First-principles data

| Crystal | Space group | Theory | Remark | Formation energy per atom [eV/atom] |
|---|---|---|---|---|
| orthorhombic intermetallic TaPt | Pmma, #51 | r2SCAN+SOC | - | -0.66 |
| RbKSb2S4 | C2 | PBEsol | - | -0.75 |
| trigonal Ru2SiGe3 | P3m1, #156 | PBEsol | - | 0.11 |
| HfSiC2 | Pmn21 | r2SCAN | - | -0.32 |
| monoclinic Fr3AtI2Br3Cl3 | Cm, #8 | PET-MAD-S 1.6 (machine-learned potential) | - | -1.35 |
| orthorhombic Y4Bi3Sb (yttrium bismuth antimonide) | Cmmm, #65 | PBEsol | - | -1.02 |
| trigonal Hf3ScC2S2 | P3m1, #156 | BEEF-vdW | - | -1.38 |
| cubic intermetallic MgHfNi4 | F-43m, #216 | LAK | - | -0.29 |
| monoclinic MgAgF4 (magnesium silver fluoride) | P21/c, #14 | MS1 | - | -2.29 |
| Ag2HgSnTe4 | I-42m | LDA | doubtful: it includes the strain energy of another functional's geometry | -0.07 |
| hexagonal ZrHfCTe | P-6m2, #187 | PET-OMAD-S (machine-learned potential) | - | -0.99 |
| Ti2SiGe3 | C2 | r2SCAN | - | -0.41 |
| tetragonal intermetallic Mo2Co2PtNi | P4/mmm, #123 | LDA | doubtful: it includes the strain energy of another functional's geometry | 0.06 |
| monoclinic Ca4H6BrCl | C2/m, #12 | BEEF-vdW | - | -1.02 |
| La2SeSO6Cl2 | Pm | PBEsol | - | -2.16 |
| monoclinic Zn3CdTeSe3 | Pm, #6 | AM05 | - | -0.57 |
| tetragonal intermetallic SrMg2Sn2 | I4/mmm, #139 | HSE06 | - | -0.27 |
| monoclinic Bi2Sc6PS3 | C2/m, #12 | r2SCAN | - | -1.57 |
| tetragonal PbCaF4 (lead calcium fluoride) | P4/mmm, #123 | PET-MAD-S 1.6+D3(BJ) (machine-learned potential) | - | -3.43 |
| tetragonal intermetallic Ti4CuZn | P4/mmm, #123 | optB88-vdW | doubtful: it includes the strain energy of another functional's geometry | -0.14 |
| trigonal Na3ClF2 | P-3m1, #164 | RPA@r2SCAN | - | -2.63 |
| cubic HfNb3C4 (hafnium niobium carbide) | Pm-3m, #221 | LDA | - | -0.76 |
| rhombohedral CaRhF6 (calcium rhodium fluoride) | R-3, #148 | vdW-DF-cx | doubtful: it includes the strain energy of another functional's geometry | -2.57 |
| tetragonal SnZnAgNaS4 | I-4, #82 | vdW-DF3-opt2 | - | -0.66 |